Computed values

formula & symmetry & case & method & remark & surface energy [J/m²] \\
\hline
Hf$_{6}$CN$_{5}$(0 1 0) surface & Cmmm & 13.6 Å thick & HSE06 & doubtful: it includes the strain energy of another functional's geometry & 1.4 \\
PtNiZn3 & C2/c & (110) surface, 8.2 Å film & WC & doubtful: it includes the strain energy of another functional's geometry & 1.5 \\
Co3NiCu3 & I4mm & (100) surface, 3.7 Å film & PBEsol & - & 2.4 \\
AlZn$_{3}$(1 1 0) surface & P4/mmm & 11.8 Å thick & HSE06 & doubtful: it includes the strain energy of another functional's geometry & 0.9 \\